silicon, zinc on a lattice site next to the copper interstitial, charge 0, spin 1/2, about Cs symmetry, nucleus: Si with 3 Si at 2.34 to 2.36 Å, 1 Zn at 2.42 Å and 1 Cu at 2.64 Å, 3.93 Å from the atom with the most spin | HSE06 | spin-up minus spin-down electron count in the atom's Voronoi cell 0.003 electrons | Ns↑ − Ns↓ in the atom's PAW sphere -0.001 electrons | d-orbital spin population in the atom's PAW sphere 0.001 electrons
4H-silicon carbide, oxygen atom occupying a carbon lattice site next to the hydrogen interstitial, 4H polytype, charge 0, spin 1/2, on the quasi-cubic site of C, about C1 symmetry, nucleus: Si with 4 C at 1.88 to 1.89 Å, 2.96 Å from the atom with the most spin | DD-PBE0 on HSE06 geometries (remark: this charge is never the stable one) | spin-up minus spin-down electron count in the atom's Voronoi cell 0.033 electrons
monoclinic hafnia, oxygen-site vacancy, charge -2, spin 1, on the O site with 4 Hf at a mean 2.20 Å, about C1 symmetry, nucleus: Hf with 6 O at 2.06 to 2.28 Å, 3.86 Å from the atom with the most spin | PBEsol on HSE06 geometries (remark: the ground state is unsure) | spin-up minus spin-down electron count in the atom's Voronoi cell 0.150 electrons
β-silicon nitride, phosphorus atom occupying a silicon lattice site next to a nitrogen-site vacancy, charge -3, spin 1/2, on the N site with 3 Si at a mean 1.74 Å, about Cs symmetry, nucleus: P with 2 Si at 2.16 Å, part of the defect and with the most spin | DD-PBE0 on HSE06 geometries (remark: its atoms moved far from the named sites) | spin-up minus spin-down electron count in the atom's Voronoi cell 0.558 electrons
alpha-quartz SiO2 (P3221), Al on Si's site next to interstitial Cu, charge -1, spin 1/2, about C2 symmetry, nucleus: Cu with 2 O at 2.07 Å and 1 Si at 2.30 Å, part of the defect and with the most spin | HSE06 (remark: this charge is never the stable one) | spin-up minus spin-down electron count in the atom's Voronoi cell 0.324 electrons | Ns↑ − Ns↓ in the atom's PAW sphere 0.119 electrons | net p-electron spin within the atom's projector augmented-wave sphere 0.031 electrons | d-orbital spin population in the atom's PAW sphere -0.049 electrons